Calculated properties

When rhombohedral Zn2In2S5 (R3m, No. 160) is calculated with PBEsol+D3(BJ), the calculated Eg (direct) is 0.307 eV. Measurements on it find a band gap of 2.7 eV (IIIa, 300 K, direct, E perpendicular to c, absorption). We ran PBEsol on the (110) monoclinic In2GaAlSe6 surface (C2/c, No. 15) (8.7 Å thick) and found that its specific surface energy is 0.4 J/m2.